{"formula": "Sb solute in Ag at T = 240 °C", "xc": "DFT-PBEsol", "vacancy-impurity binding energy EB [eV]": 0.222, "barrier height of the exchange jump [eV]": 0.509, "relaxation volume of the impurity atom [Å^3]": 6.74}